At the GGA-PBEsol level, RuCuGa2 (space group P4/mmm) (remark: without LO-TO splitting) shows a highest-frequency Γ mode without LO–TO splitting of 248 cm-1.